r²SCAN+rVV10 predicts that D022 WNi3 has an enthalpy of formation of -0.05 eV/atom.
r²SCAN+SOC gives tetragonal Mg3SnSe4 (magnesium tin selenide) (space group P4/mmm) (keeping the Mg3SnS4 lattice) an electronic DOS in a window of about ±0.2 eV centered on the Fermi energy of 0.021 states/eV per atom.
r2SCAN gives trigonal CaAl2Ge2O8 (space group P-3) an ω_max(Γ) of the simulation cell of 1080 cm⁻¹.
MS-B86bl gives trigonal CV2 (space group P-3m1) (uniaxial [11-20] strain of +2.4%) an electronic DOS in a window of about ±0.2 eV centered on the Fermi energy of 0.492 states/eV per atom, a mean Fermi velocity ⟨vF⟩ of 3.057 10⁵ m/s, an E(ε) − E(0) of 3.607 meV/atom and an applied uniaxial stress (σ > 0 for tension) of 3.073 GPa.